{"formula": "amorphous In-Ga-Zn oxide (In:Ga:Zn = 3:1:1)", "case": "O atom (bonded to 2 In and 1 Ga; to 3 In and 1 Ga without the defect; 3.34 Å from the defect) at an O vacancy holding one H (charge -1; as H on metal; the missing O was bonded to 2 In and 1 Ga; nearest metals Ga at 1.9 Å, In at 2.2 Å, In at 2.5 Å, In at 3.5 Å and In at 3.7 Å)", "xc": "r2SCAN meta-GGA", "remark": "such values missed their lab check; a learned potential made the glass; it may ionize in a larger cell; metals trap two of the electrons, and in HSE06 such forms are almost never as stable as charge +1", "quadrupole coupling C_Q of ¹⁷O [MHz]": 4.35, "field-gradient asymmetry η": 0.62}